Calculations on a Br atom (bonded to Hf of the surface; accepting an H bond from O) of reacted SiBr4 (split into Br3Si (on O) and Br (on Hf)) on amorphous HfO2 with 6.7 OH per nm² (coverage 0.84 per nm²) with r2SCAN ΔSCF on r2SCAN+rVV10 geometries (remark: its lab check passed, but had no case like this; one small patch, and a learned potential made the glass; other products may be lower) yield a core-level Br 3d5/2 binding energy (from the vacuum level of the adsorbate-free surface, calibrated to one measured line) of 72.77 eV.